Simulation summary

Formula; Symmetry; Case; Theory; Remark; Magnetization M [Bohr magnetons per atom]
Ti-Fe-Co compound Ti7Fe4Co2; C2/m, No. 12; under 3 GPa; DFT (PBEsol); -; 0.23
Pt2NiAgCo8; P2/m; -; DFT (LDA); -; 1.19
Mn6CAs2; P-31m, No. 162; under 10 GPa; rev-vdW-DF2+SOC; doubtful; 0.08
Cr2Zr2CN3; Imm2, No. 44; opposite spins on successive (001) layers; vdW-DF-C09; -; 0.00